compound  system  method  remark  electronic energy of reaction [eV]  free energy change of the reaction at 200 °C, 1 bar of each gas [eV]  free energy change of the reaction at 300 °C, 1 bar of each gas [eV]  free energy change of the reaction at 400 °C, 1 bar of each gas [eV]
reaction IrH(PF3)4(g) + 9/4 O2(g) → Ir(s) + 4 POF3(g) + 1/2 H2O(g)  -  rev-vdW-DF2  this method missed its lab check, putting depositions too far uphill  -10.29  -10.90  -11.04  -11.16
deposition of solid Mo from gaseous MoO$_{2}$F$_{2}$ and H$_{2}$ by MoO$_{2}$F$_{2}$ + 3 H$_{2}$ → Mo + 2 H$_{2}$O + 2 HF, with all other species gaseous  -  rev-vdW-DF2  this method missed its lab check, putting depositions too far uphill  0.43  0.76  0.73  0.70
reaction NbF$_{5}$(gas) + 13/2 SiH$_{2}$I$_{2}$(gas) ⟶ NbSi$_{2}$(solid) + 5/4 SiF$_{4}$(gas) + 13/4 SiI$_{4}$(gas) + 13/2 H$_{2}$(gas)  -  RPBE//rev-vdW-DF2  this method missed its lab check, putting depositions too far uphill  -2.32  -3.43  -3.63  -3.84
reaction 1/2 [NiCl2]2(g) + 3 SiH3CH3(g) → NiSi2(s) + SiCl2(g) + 3 H2(g) + 3 CH4(g)  -  optB88-vdW//rev-vdW-DF2  this method missed its lab check, putting depositions too far uphill  -2.84  -4.45  -4.78  -5.11
reaction 2 Ni(tmeda)Cl2(g) + 8 SiHCl3(g) → Ni2Si(s) + 2 tmeda(g) + 7 SiCl4(g) + 4 H2(g)  tmeda: tetramethylethylenediamine  r²SCAN+rVV10//rev-vdW-DF2  this method missed its lab check, putting depositions too far uphill  -1.93  -3.71  -4.01  -4.31
reaction Al(CH3CH(CH2)CH3)3(g) + Co(acac)2(g) → CoAl(s) + 3 CH3C(CH2)CH3(g) + 2 CH3CCH(g) + 4 CO(g) + 9/2 H2(g)  acac: acetylacetonate  optB88-vdW//rev-vdW-DF2  this method missed its lab check, putting depositions too far uphill  10.11  0.40  -1.30  -3.01
reaction 3 Rh(C2H4)2Cp(g) + 8 SiH3Cl(g) → Rh3Si4(s) + 3 CpH(g) + 4 SiCl2(g) + 6 C2H4(g) + 21/2 H2(g)  -  optB88-vdW//rev-vdW-DF2  this method missed its lab check, putting depositions too far uphill  1.00  -7.53  -9.17  -10.79
reaction Rh(EtCp)(chd)(g) + 9/4 (CH3)3CNH2(g) → Rh(s) + 79/8 C2H4(g) + 9/4 HCN(g)  chd: 1,3-cyclohexadiene  r²SCAN+rVV10//rev-vdW-DF2  this method missed its lab check, putting depositions too far uphill  11.91  3.86  2.38  0.91
reaction Ru(Me-amd)2(CO)2(g) + SiCl4(g) → RuSi(s) + 2 CH3NCCH2(g) + 1/4 C2H4(g) + 3/2 HCN(g) + 2 CO(g) + 4 HCl(g) + 1/2 NH3(g)  Me-amd: N,N'-dimethylacetamidinate  rev-vdW-DF2  this method missed its lab check, putting depositions too far uphill  9.74  2.95  1.72  0.49
reaction Ru(CH3)Cp(CO)2(g) + 16 O3(g) → Ru(s) + 6 CO2(g) + 2 CO(g) + 16 O2(g) + 4 H2O(g)  -  RPBE//rev-vdW-DF2  this method missed its lab check, putting depositions too far uphill  -55.14  -62.46  -64.03  -65.56
reaction 1/2 CoSi(s) + SiH2Cl2(g) → 1/2 CoSi2(s) + 1/2 SiCl4(g) + H2(g)  -  RPBE//rev-vdW-DF2  not checked against measurements  -0.03  -0.21  -0.24  -0.27
reaction Ni(Me-amd)2(g) + 3 SiH2I2(g) → NiSi(s) + 2 CH3NC(CH3)NCH2(g) + 2 SiHI3(g) + 3 H2(g)  Me-amd: N,N'-dimethylacetamidinate  RPBE//rev-vdW-DF2  this method missed its lab check, putting depositions too far uphill  0.61  -1.51  -1.87  -2.24
reaction 2 Ru(chd)(CO)3(g) + 3 SiH2I2(g) → Ru2Si3(s) + 2 chd(g) + 6 CO(g) + 3 H2(g) + 3 I2(g)  chd: 1,3-cyclohexadiene  optB88-vdW//rev-vdW-DF2  this method missed its lab check, putting depositions too far uphill  6.26  0.19  -0.97  -2.11
reaction 6 Al(CH3)3(g) + 1/2 [ScCl3]2(g) → Al3Sc(s) + 3 AlCl(g) + 18 CH3(g)  -  optB88-vdW//rev-vdW-DF2  this method missed its lab check, putting depositions too far uphill  36.68  25.88  23.97  22.09
reaction Al(CH3)3(g) + 1/3 [CuI]3(g) → Cu(s) + Al(CH3)2I(g) + CH3(g)  -  r²SCAN+rVV10//rev-vdW-DF2  this method missed its lab check, putting depositions too far uphill  0.52  0.04  -0.05  -0.13
reaction Ni(tmeda)Cl2(g) + [Al(N(CH3)2)3]2(g) → Ni(s) + 2 Al(N(CH3)2)2Cl(g) + tmeda(g) + 2 CH3NCH2(g) + H2(g)  tmeda: tetramethylethylenediamine  optB88-vdW//rev-vdW-DF2  this method missed its lab check, putting depositions too far uphill  3.43  -0.51  -1.22  -1.93
the reaction TaCp(CO)4(g) + 2/3 Si3H8(g) → TaSi2(s) + 5/2 C2H4(g) + 4 CO(g) + 1/6 H2(g)  -  optB88-vdW//rev-vdW-DF2  this method missed its lab check, putting depositions too far uphill  2.30  -1.03  -1.73  -2.41
reaction 2 TaI5(g) + 11 [Al(CH3)2Cl]2(g) → Ta2Al(s) + 10 Al(CH3)2I(g) + 11 Al(CH3)Cl2(g) + 13 CH3(g)  -  r²SCAN+rVV10//rev-vdW-DF2  this method missed its lab check, putting depositions too far uphill  33.91  15.35  11.91  8.50
reaction MoH2Cp2(g) + 2 SiHCl3(g) + 2 H2(g) → MoSi2(s) + 2 CpH(g) + 6 HCl(g)  -  r²SCAN+rVV10//rev-vdW-DF2  this method missed its lab check, putting depositions too far uphill  3.58  1.50  1.06  0.63
reaction Ni(EtCp)2(g) + Al(C2H5)3(g) → NiAl(s) + 2 cyclo[C(CHCH3)CHCHCHCH](g) + 3 C2H4(g) + 5/2 H2(g)  -  RPBE//rev-vdW-DF2  this method missed its lab check, putting depositions too far uphill  2.10  -2.13  -2.86  -3.59
reaction TiCpCl3(g) + 4 Al(CH3)3(g) + 13/2 H2(g) → Al3Ti(s) + AlCl3(g) + CpH(g) + 12 CH4(g)  -  rev-vdW-DF2  this method missed its lab check, putting depositions too far uphill  -7.79  -7.15  -7.23  -7.26
reaction Ta(N(CH3)2)5(g) + 3 AlH3(N(CH3)3)(g) → Al3Ta(s) + 3 N(CH3)3(g) + 5 CH3NCH2(g) + 7 H2(g)  -  rev-vdW-DF2  this method missed its lab check, putting depositions too far uphill  5.82  -2.46  -3.96  -5.47
reaction Ru(CO)4(g) + 2 [Al(CH3)2Cl]2(g) → RuAl2(s) + 2 Al(CH3)Cl2(g) + 4 CO(g) + 6 CH3(g)  -  r²SCAN+rVV10//rev-vdW-DF2  this method missed its lab check, putting depositions too far uphill  12.73  5.80  4.53  3.28
reaction 2 Ir(CH2CHCH2)(CO)3(g) + 9 AlH(CH3)2(g) → Ir2Al9(s) + 12 C2H2(g) + 6 CO(g) + 49/2 H2(g)  -  r²SCAN+rVV10//rev-vdW-DF2  this method missed its lab check, putting depositions too far uphill  32.08  10.82  7.25  3.65